{"compound": "SrZn2F6", "space_group": "C2/m", "system": "(110) surface, ending in F over F and Zn, from the bulk band edges", "method": "HSE06 hybrid DFT", "ionization energy [eV]": 9.25}